First-principles data

At the PBEsol on HSE06 geometries level, the Sc_Hf defect in polar orthorhombic HfO2 (Pca21, orthorhombic) (charge +1, spin 1, about C1 symmetry, nucleus: Hf with 7 O at 2.09 to 2.22 Å, 2.14 Å from the atom with the most spin) (remark: a lower, rearranged state exists; the electron may be partly the host's own) shows an integrated spin magnetization in the atom's Voronoi volume of -0.011 electrons. According to DD-PBE0 on HSE06 geometries, the Mg_Si–B_C center in 4H-SiC (4H polytype, charge -2, spin 1/2, on the quasi-cubic site of C and the quasi-cubic site of Si, about C3v symmetry, nucleus: Si with 4 C at 1.89 to 1.91 Å, 2.89 Å from the atom with the most spin) has an integrated spin magnetization in the atom's Voronoi volume of 0.006 electrons.